Simulation summary

Within ωB97X-D3(BJ), the gas-phase ligand exchange Ni(tmeda)Cl2 + SiH2I2 → Ni(tmeda)ClI + SiH2ClI (tmeda: tetramethylethylenediamine) is found to have a Δ<sub>r</sub>S(298 K, 1 bar) of 6.3 J/(mol K) and a ZPE contribution to the enthalpy of reaction of 1.3 kJ/mol.

Within ωB97X-D3(BJ), the reaction of Ta(CH<sub>3</sub>)<sub>3</sub>Cl<sub>2</sub> with PH<sub>3</sub> to form Ta(CH<sub>3</sub>)<sub>3</sub>(PH<sub>2</sub>)Cl and HCl in the gas phase is found to have a Δ<sub>r</sub>S(298 K, 1 bar) of 3.9 J/(mol K) and a ZPE contribution to the enthalpy of reaction of -3.8 kJ/mol.

Within ωB97X-D3(BJ), the gas-phase silylation reaction SiH<sub>2</sub>I<sub>2</sub> + SiH<sub>2</sub>Cl<sub>2</sub> → SiH<sub>2</sub>ISiHCl<sub>2</sub> + HI is found to have a Δ<sub>r</sub>S(298 K, 1 bar) of -4.9 J/(mol K) and a ZPE contribution to the enthalpy of reaction of -8.4 kJ/mol.

Within ωB97X-D3(BJ), the gas-phase reaction HfCp2Cl2 + SiH3NHSiH3 → Hf(N(SiH3)2)CpCl2 + CpH (second reactant: a molecular model of an imide bridge; surface modeled: silicon nitride) is found to have a Δ<sub>r</sub>S(298 K, 1 bar) of 5.0 J/(mol K).

Within ωB97X-D3(BJ), the gas-phase ligand exchange ScCp3 + Al(CH3)3 → Sc(CH3)Cp2 + Al(CH3)2Cp is found to have a Δ<sub>r</sub>S(298 K, 1 bar) of 37.9 J/(mol K).

the reaction of WOClI<sub>3</sub> with HI to form WOI<sub>4</sub> and HCl in the gas phase was studied in ωB97X-D3(BJ), where its Δ<sub>r</sub>S(298 K, 1 bar) equals -14.8 J/(mol K) and its ZPE contribution to the enthalpy of reaction equals 1.7 kJ/mol.

Within ωB97X-D3(BJ), the gas-phase silylation Ir(hfac)(CO)2 + Si2H6 → Ir(SiH3)(CO)2 + SiH3OC(CF3)(CHC(CF3)(O)) (hfac: hexafluoroacetylacetonate) is found to have a Δ<sub>r</sub>S(298 K, 1 bar) of 48.3 J/(mol K) and a ZPE contribution to the enthalpy of reaction of 1.4 kJ/mol.

the gas-phase formation of SiHCl<sub>2</sub>CH<sub>3</sub> and Ga(CH<sub>3</sub>)<sub>2</sub>Cl from SiHCl<sub>3</sub> and Ga(CH<sub>3</sub>)<sub>3</sub> via ligand exchange was studied in ωB97X-D3(BJ), where its Δ<sub>r</sub>S(298 K, 1 bar) equals 8.5 J/(mol K) and its ZPE contribution to the enthalpy of reaction equals 3.9 kJ/mol.

Within ωB97X-D3(BJ), the gas-phase reaction Hf(CH3O)(MeCp)2(CH3) + B(OH)(OSiH3)2 → Hf(OB(OSiH3)2)(CH3O)(MeCp)2 + CH4 (second reactant: a molecular model of boron's hydroxyl; surface modeled: silica) is found to have a Δ<sub>r</sub>S(298 K, 1 bar) of -53.9 J/(mol K) and a ZPE contribution to the enthalpy of reaction of -2.3 kJ/mol.

Within ωB97X-D3(BJ), the insertion reaction Pt(CH<sub>3</sub>)<sub>2</sub>(CO)<sub>2</sub> + SiF<sub>2</sub> → Pt(SiF<sub>2</sub>CH<sub>3</sub>)(CH<sub>3</sub>)(CO)<sub>2</sub> in the gas phase is found to have a Δ<sub>r</sub>S(298 K, 1 bar) of -170.7 J/(mol K) and a ZPE contribution to the enthalpy of reaction of 6.5 kJ/mol.

the gas-phase oxidative addition Rh(hfac)(CO)2 + CH4 → RhH(hfac)(CH3)(CO)2 (hfac: hexafluoroacetylacetonate) was studied in ωB97X-D3(BJ), where its Δ<sub>r</sub>S(298 K, 1 bar) equals -127.0 J/(mol K) and its ZPE contribution to the enthalpy of reaction equals 1.8 kJ/mol.

Within ωB97X-D3(BJ), the gas-phase oxidative addition Mo(EtCp)2 + CH3CH2I → Mo(C2H5)(EtCp)2I is found to have a Δ<sub>r</sub>S(298 K, 1 bar) of -213.5 J/(mol K) and a ZPE contribution to the enthalpy of reaction of 14.6 kJ/mol.

Within ωB97X-D3(BJ), the gas-phase reaction MoCl5 + Si(CH3)(OSiH3)3 → Mo(CH3)Cl4 + SiCl(OSiH3)3 (second reactant: a molecular model of a methyl; surface modeled: a low-k organosilicate) is found to have a Δ<sub>r</sub>S(298 K, 1 bar) of 21.8 J/(mol K).

the gas-phase formation of PtH<sub>2</sub>(CO)<sub>2</sub> and AlH<sub>2</sub>(CH<sub>3</sub>) from PtH(CH<sub>3</sub>)(CO)<sub>2</sub> and AlH<sub>3</sub> via ligand exchange was studied in ωB97X-D3(BJ), where its Δ<sub>r</sub>S(298 K, 1 bar) equals 20.4 J/(mol K) and its ZPE contribution to the enthalpy of reaction equals 0.6 kJ/mol.

Within ωB97X-D3(BJ), the gas-phase reaction HfI4 + SiCl(OSiH3)3 → HfClI3 + SiI(OSiH3)3 (second reactant: a molecular model of a chloride; surface modeled: silica) is found to have a Δ<sub>r</sub>S(298 K, 1 bar) of 11.0 J/(mol K).

the gas-phase protolysis In(CH3)(OH)2 + H2O → In(OH)3 + CH4 was studied in ωB97X-D3(BJ), where its Δ<sub>r</sub>S(298 K, 1 bar) equals -24.4 J/(mol K) and its ZPE contribution to the enthalpy of reaction equals 2.0 kJ/mol.

Within ωB97X-D3(BJ), the abstraction ScBr<sub>3</sub>(g) + CH<sub>3</sub>(g) → ScBr<sub>2</sub>(g) + CH<sub>3</sub>Br(g) is found to have a Δ<sub>r</sub>S(298 K, 1 bar) of 0.9 J/(mol K) and a ZPE contribution to the enthalpy of reaction of 17.2 kJ/mol.

Within ωB97X-D3(BJ), the gas-phase reaction WCl5 + Si(CH3)(OSiH3)3 → W(CH3)Cl4 + SiCl(OSiH3)3 (second reactant: a molecular model of a methyl; surface modeled: a low-k organosilicate) is found to have a Δ<sub>r</sub>S(298 K, 1 bar) of 24.3 J/(mol K).

the gas-phase formation of SiCl<sub>3</sub>F and SiHF<sub>3</sub> from SiHCl<sub>3</sub> and SiF<sub>4</sub> via ligand exchange was studied in ωB97X-D3(BJ), where its Δ<sub>r</sub>S(298 K, 1 bar) equals 11.5 J/(mol K) and its ZPE contribution to the enthalpy of reaction equals -0.6 kJ/mol.

the gas-phase protolysis Co(acac)2 + H2O2 → Co(acac)(OOH) + Hacac (Hacac: acetylacetone (enol), acac: acetylacetonate) was studied in ωB97X-D3(BJ), where its Δ<sub>r</sub>S(298 K, 1 bar) equals 40.0 J/(mol K) and its ZPE contribution to the enthalpy of reaction equals 0.9 kJ/mol.

the gas-phase reaction HfCpCl3 → HfCl3 + Cp was studied in PBE0-D3(BJ) (remark: not checked against measurements), where its ΔS<sub>rxn</sub> (298 K, 1 bar) equals 186 J/(mol K).

Within ωB97X-D3(BJ), the gas-phase reaction Si(CH3)2(N(CH3)2)2 + Si(NH2)(OSiH3)3 → Si(CH3)2(NH2)(N(CH3)2) + Si(OSiH3)3(N(CH3)2) (second reactant: a molecular model of an amino group on oxide; surface modeled: silicon oxynitride) is found to have a Δ<sub>r</sub>S(298 K, 1 bar) of 5.1 J/(mol K) and a ZPE contribution to the enthalpy of reaction of 0.6 kJ/mol.

Within ωB97X-D3(BJ), the reaction of SiHI(CH<sub>3</sub>)<sub>2</sub> with HI to form SiHI<sub>2</sub>CH<sub>3</sub> and CH<sub>4</sub> in the gas phase is found to have a Δ<sub>r</sub>S(298 K, 1 bar) of -7.3 J/(mol K) and a ZPE contribution to the enthalpy of reaction of 9.2 kJ/mol.

the gas-phase ligand exchange Ni(Me-amd)2 + BH3 → NiH(Me-amd) + BH2N(C(CH3)(NCH3))(CH3) (Me-amd: N,N'-dimethylacetamidinate) was studied in ωB97X-D3(BJ), where its Δ<sub>r</sub>S(298 K, 1 bar) equals 62.7 J/(mol K) and its ZPE contribution to the enthalpy of reaction equals 2.9 kJ/mol.